First-principles data

formula	symmetry	system	theory	remark	formation energy (E_F = E_g/2) [eV]
Ga4AsP3	P-43m, No. 215	phosphorus on the gallium site (P_Ga), under the most favorable growth conditions for the defect	r²SCAN with HSE06 band edges	-	2.19
Zn2SeS	R3m	S on Se's site, in the growth that favours it most	r²SCAN with HSE06 band edges	-	0.02
ZnBeGe2As4	I-4, No. 82	germanium vacancy (V_Ge), Wyckoff site 2b, x = 0, y = 0, z = 0.5, growth conditions minimizing the defect formation energy	r²SCAN with HSE06 band edges	further charges may be stable	1.72
B-Ta2O5	-	tantalum-site gallium (Ga_Ta), under the most favorable growth conditions for the defect	r²SCAN with HSE06 band edges	further charges may be stable	1.40
GaMg2AgS4	I-42m, No. 121	magnesium vacancy (V_Mg), under the most favorable growth conditions for the defect	r²SCAN with HSE06 band edges	further charges may be stable	1.58
BeNa2B2O5	C2/c, No. 15	beryllium on the boron site (Be_B), under the most favorable growth conditions for the defect	r²SCAN with HSE06 band edges	further charges may be stable	0.83
Ga4SbAs3	P-43m, No. 215	gallium-site vanadium, under the most favorable growth conditions for the defect	r²SCAN+rVV10 with HSE06 band edges	-	1.38
rock-salt BaO	Fm-3m	interstitial O, in the growth that favours it most	r²SCAN with HSE06 band edges	further charges may be stable	0.78